Calculated properties

DFT (LDA) run on YLu2AlN in P4/mmm finished: electronic density of states near the Fermi level (within about 0.4 eV) = 0.365 states/eV per atom